Simulation summary

[DFT (LDA)] GaAl3As3Sb (Amm2, #38) (remark: doubtful: it includes the strain energy of another functional's geometry): E_form = -0.31 eV/atom
[DFT-HSE06] Zr4SnPN2 (P-6m2) (remark: doubtful: it includes the strain energy of another functional's geometry): E_form = -1.41 eV/atom
[DFT-r2SCAN] InGa3As2Sb2 (Cm, #8): E_form = -0.27 eV/atom
[r²SCAN+SOC] Pd5Se2 (C2/c) (remark: doubtful: it includes the strain energy of another functional's geometry): E_form = -0.20 eV/atom